Q: What does PBEsol give for a Pt_Cr center in spinel cadmium thiochromite (dopant: Pt, 12.5%) (remark: doubtful: the moment doesn't fit the electron count, so bands are partly filled on this k-mesh)?
A: The total spin magnetic moment of the cell is 20.11 μ_B and the highest spin moment of any atom is 2.698 μ_B.

Q: What does PBE give for the (010) surface plane of MoWSi4 in Cmmm (11.7 Å thin film)?
A: The work function is 4.47 eV.

Q: What does revPBE+D3(BJ) give for the (11-20) surface of Li2SnN2 in P-3m1 (8.1 Å film)?
A: The IP is 4.12 eV.

Task: estimate the MACE-MPA-0 (machine-learned potential) result for a Ge_As center in CuPt-ordered Ga2AsSb (1 out of 7).
Answer: substitution energy E_sub 0.69 eV

Q: What does revPBE give for the (001) surface plane of stishovite (silicon(IV) oxide) in P4_2/mnm (5.4 Å thin film) (remark: doubtful: it includes the strain energy of another functional's geometry)?
A: The surface energy per unit area is 0.22 J m-2.
In experiments on SiO2 (amorphous, fused silica), the mean surface energy is 0.3 J/m² (approximate, solid-vapour).

Q: What does PBEsol give for ZrMnO3 in R3c (remark: not the ground state)?
A: The formation energy is -2.66 eV per atom.

Q: What does vdW-DF-cx give for an As_Sn center (site 1 of 2) in Sn4CuAg11 in Fmm2 (1 out of 8)?
A: The near-Fermi-level density of states (DOS, window half-width ≈ 0.4 eV) is 0.273 states/eV per atom.

Task: estimate the PBEsol result for Ga substituting for Ge (site 1 of 3) in Ge3Si7 in Cm (1 in 9).
Answer: lattice parameter a 6.749 Å, b-axis length 3.894 Å, c 16.09 Å, average of the 4 shortest interatomic distances from the doping site 2.409 Å and relative change in volume per atom 0.151 %

Task: estimate the LDA result for I-Cu2WS4 in I-42m (remark: doubtful).
Answer: electron effective mass m* 1.07 m0

Task: estimate the PBEsol result for RbNaS3 in Cmc21.
Answer: bulk modulus K 18 GPa

Q: What does PBE+D3(BJ) give for an Al_Sn center in 2H-stannic sulfide in P-3m1 (1 out of 9)?
A: The lattice parameter a is 3.661 Å, the c is 5.590 Å, the average of the 6 shortest interatomic distances from the doping site is 2.459 Å and the relative change in volume per atom is -4.144 %.

Task: estimate the MACE-MPA-0+D3(BJ) (machine-learned potential) result for Mo2WS3Se3 in Cm (remark: without LO-TO splitting).
Answer: highest optical phonon frequency at Γ 422 cm⁻¹

Task: estimate the MACE-MPA-0 (machine-learned potential) result for the (001) surface plane of AuPd2 in Cmcm (5.9 Å thin film).
Answer: surface energy per unit area 1.35 J m-2

Task: estimate the PBE result for Pt substituting for Na in NaHF2 in R-3m (1 in 8).
Answer: substitution energy E_sub 7.15 eV

Q: What does PBE+D3(BJ) give for the (10-10) surface plane of ZnMg2O3 in P-3m1 (7.8 Å thin film) (remark: doubtful: it includes the strain energy of another functional's geometry)?
A: The surface energy per unit area is 3.04 J m-2.

Q: What does r2SCAN give for AlIn2PAs2 in Imm2?
A: The formation energy is -0.47 eV per atom.

Q: What does PBE+D3(BJ) give for the (110) surface plane of SrBa3 in Fm-3m (13.7 Å thin film)?
A: The near-Fermi-level density of states (DOS, window half-width ≈ 0.2 eV) is 1.413 states/eV per atom.

Q: What does PBE give for CoPdPt2Ge2Si2 in I4mm (remark: doubtful: it includes the strain energy of another functional's geometry)?
A: The enthalpy of mixing ΔH_mix from the P4mm end members PdPtGeSi and CoPtGeSi is -13.88 meV/atom.

Task: estimate the MACE-MPA-0 (machine-learned potential) result for Al8AgCuNi6 in Cmmm.
Answer: bulk modulus K 153 GPa

Task: estimate the MACE-MPA-0+D3(BJ) (machine-learned potential) result for a Fe_W center (site 1 of 4) in W4SSe7 in P3m1 (1 out of 12).
Answer: substitution energy E_sub 1.31 eV

Task: estimate the PBEsol result for the (11-20) surface plane of NbTaC2 in R-3m (9.4 Å thin film).
Answer: work function 4.00 eV

Task: estimate the PBEsol result for a (110) film of EuO (about 9 Å thick, with Ce for the outermost Eu).
Answer: work function 2.44 eV

Task: estimate the PBE result for a Si_B center in a sheet of boron monoarsenide (1 out of 16).
Answer: IP 4.85 eV

Task: estimate the GFN1-xTB (tight binding) result for HfGeSi4N8 in Pm (remark: doubtful).
Answer: electron effective mass m* 1.58 m0